Computed values

1. AgCuTl2Cl6 [I4/mmm], Tl_{Cl}[0] (site 2 of 2), 30-atom cell: r2SCAN electronic density of states near the Fermi level (within about 0.4 eV) 0.244 states/eV per atom
2. Sc3GeTe2 [Fddd]: r²SCAN+SOC electronic density of states near the Fermi level (within about 0.4 eV) 0.422 states/eV per atom
3. MgIn2Bi [P4/mmm], C_{i}[0], 32-atom cell: r2SCAN electronic density of states near the Fermi level (within about 0.4 eV) 0.388 states/eV per atom
4. CoAl6Si2 [P-62m], Ge_{Si}, 8.33% Ge: TASK electronic density of states near the Fermi level (within about 0.4 eV) 0.207 states/eV per atom
5. YbAgBi [P63mc], In_{Bi}, 1 in 12: HSE06 electronic density of states near the Fermi level (within about 0.4 eV) 0.174 states/eV per atom
6. WAl12 [Im-3], Ir_{W}, 1 in 4: optB88-vdW (remark: doubtful) electronic density of states near the Fermi level (within about 0.4 eV) 0.296 states/eV per atom
7. Hf3Co2Ge3 [Cmcm]: SOGGA electronic density of states near the Fermi level (within about 0.4 eV) 0.692 states/eV per atom
8. TiNbAl3Pt3 [Pmm2]: r2SCAN electronic density of states near the Fermi level (within about 0.4 eV) 0.594 states/eV per atom, polycrystalline shear modulus in the Voigt-Reuss-Hill approximation 78.48 GPa, Young's modulus (Voigt–Reuss–Hill average) 204.8 GPa, ΔE_mix vs. Pmmn Nb2Al3Pt3 and Pmmn Ti2Al3Pt3 0.659 meV per atom, ν_H 0.305, polycrystalline longitudinal sound velocity 5.087 km/s
9. Mg3Cu2Zn2P4 [P-3m1], Al_{Zn}, 1 in 8: PBEsol electronic density of states near the Fermi level (within about 0.4 eV) 0.142 states/eV per atom
10. CoSn2 [I4/mcm], Ni_{Co}, 1 in 8: HSE06 electronic density of states near the Fermi level (within about 0.4 eV) 0.331 states/eV per atom
11. Sr5Ga2Bi [I4/mcm], Sn_{Ga} (site 2 of 2), 12.5% Sn: LDA electronic density of states near the Fermi level (within about 0.4 eV) 0.782 states/eV per atom
12. LaAg5Zn7 [C2], V_{Zn}[0] (next to 4 Ag, 2 La and 6 Zn), 26-atom cell: r2SCAN electronic density of states near the Fermi level (within about 0.4 eV) 0.364 states/eV per atom